When In₂SSe(100) [Pmn2₁, no. 31] (4.1 Å film) is calculated with HSE06@PBE, the electron affinity is 4.35 eV. When antifluorite Cl₆K₂Pt is calculated with DFT-LDA, the calculated band gap is 1.31 eV. We ran GGA-PBE on NiPdSi₂(010) [Pmc2₁, no. 26] (5.9 Å film) and found that its surface energy is 1.68 J/m2. We ran GGA-PBE on tetragonal AgGaS₂(110) (4.1 Å film) and found that its electron affinity is 3.90 eV. We ran GGA-PBE on NaLi2Ga3S3Se3 [P31m] (remark: doubtful) and found that its hole mass (harmonic mean over directions) is 0.504 m_e. We ran GGA-PBEsol on rock-salt NZr [Fm-3m, no. 225] and found that its lattice constant a is 4.552 Å, its density is 7.410 g/cm³, its mean distance to the nearest neighbour is 2.276 Å and its mean distance from Zr to its 6 nearest neighbours is 2.276 Å. In experiments on it, a = 4.56 Å (NaCl type) and the density is 7.32 g/cm³ (fcc). When Pb substituting for Ti in a sheet of Ti2Cl3Br3 (1 in 8) is calculated with RPBE (remark: doubtful: the cells may differ in a second way, such as a distortion that only some of them made, so their differences needn't come from the stated change), the calculated widest gap near the Fermi level is 1.460 eV. When B2 ScRu [Pm-3m] is calculated with GGA-PBE, the Poisson's ratio (Hill average) is 0.330, the longitudinal speed of sound in a polycrystal is 5.469 km/s, the transverse speed of sound in a polycrystal is 2.756 km/s and the elastic Debye temperature is 360.4 K.